First-principles data

When Si at an interstitial site (Si_i) in Nb [Im-3m, #229] is calculated with RPBE on r2SCAN geometries (remark: not checked against measurements), the solution energy (against bulk Si) is 1.51 eV.
We ran rev-vdW-DF2 on the reaction Al(CH3)2Br* → Al(CH3)2* + Br* on Mo(110) (remark: this method missed its lab check; an earlier saddle may be higher; a reactant or product has no intact minimum) and found that its energy of the transition state relative to the gas-phase reactant is -2.43 eV.
When an O atom (neighbours Ga at 1.81 Å (which has 4 O), Ga at 1.93 Å (5 O), Ga at 1.95 Å (5 O)) in amorphous Ga-Zn-O with Ga:Zn = 5:1 (defect-free, quenched sample 2) is calculated with HSE06 ΔSCF on r2SCAN geometries (remark: not checked against measurements; a learned potential made the glass), the core-level O 1s binding-energy shift (relative to its element's mean in the defect-free film) is -0.15 eV.
We ran r2SCAN+rVV10 on rev-vdW-DF2 geometries on an ordered monolayer of the thiol C12H23F3S (R-SH → RS* + H*, R = 12,12,12-trifluorododecyl, H* on a surface anion) on clean (101) facet of anatase-phase TiO2 (3.88 molecules per nm², 3 per cell) (remark: not checked against measurements; protons moved, so the layer isn't quite the equation's product) and found that its reaction energy per molecule (from the uncoated surface and the gas, negative if favourable) is -1.80 eV.
When CH3CCH(ads) on PtSi(011) (b < a < c setting) with outermost Si layer is calculated with RPBE//rev-vdW-DF2 (remark: the same calculation in rev-vdW-DF2 missed its lab check on binding energies), the harmonic free energy of adsorption at 10 Pa (200 °C) is -0.38 eV, the harmonic free energy of adsorption at 10 Pa (300 °C) is -0.11 eV and the harmonic free energy of adsorption at 10 Pa (400 °C) is 0.15 eV.
We ran harmonic transition-state theory on RPBE//rev-vdW-DF2 on the reaction Al(C2H5)3Cl* + Ti(N(CH3)2)2Cl* → Ti(N(CH3)2)2(C2H5)Cl* + Al(C2H5)2Cl* on Al-terminated γ-TiAl(110) (remark: DFT didn't follow the whole path) and found that its log10 of the forward rate constant in s⁻¹ (200 °C, per site at unit coverages) is -3.9, its log10 of the forward rate constant in s⁻¹ (300 °C, per site at unit coverages) is -1.0, its log10 of the forward rate constant in s⁻¹ (400 °C, per site at unit coverages) is 1.0 and its log10 of the backward rate constant in s⁻¹ (300 °C, per site at unit coverages) is 4.6.
We ran r2SCAN+rVV10 on an unsupported (011) nanosheet comprising 4 cationic layers of orthorhombic Pca21-ZrO2 (polar axis c, with 3 H2O taken up on each face and 1 × (H⁺ taken off on the positive face and H⁺ added on the negative face) per 38 Å² cell) (remark: not checked against measurements) and found that its surface energy (mean of both faces, relative to the crystal and free H2O at 0 K) is -0.1 J/m2, its energy relative to the bulk monoclinic (P21/c) phase and free H2O at 0 K is -30.5 meV per cation and its energy of the crystal that it was cut from relative to the bulk monoclinic (P21/c) phase is 34.8 meV per cation.
When the Mo_Ta defect 3.3 Å beneath the Si-terminated (10-12) surface of TaSi2 is calculated with rev-vdW-DF2 (remark: this method missed its lab check on pure metals), the substitution energy (Mo taken from solid Mo, Ta returned to solid Ta) is 0.15 eV and the segregation energy (from the like site 4.2 Å deep, negative if this site is favored) is -0.03 eV.